{"formula": "Na2TaNbO6", "sg": "R3", "xc": "DFT-PBE", "conduction-band effective mass [m0]": 0.75}
{"formula": "PtNi3GeSi3", "sg": "Pm", "xc": "SevenNet-l3i5 (machine-learned potential)", "incompressibility [GPa]": 156}
{"formula": "lanthanum monoxide", "sg": "R3m", "case": "cell parameters taken from GdO", "xc": "DFT-PBE", "remark": "doubtful", "DOS within ~0.4 eV of EF [states/eV per atom]": 1.334}
{"formula": "C11b Cr2Al", "sg": "I4/mmm", "case": "uniaxial strain ∥ [110]: +2%", "xc": "LDA (VWN)", "calculated band gap [eV]": 0.00}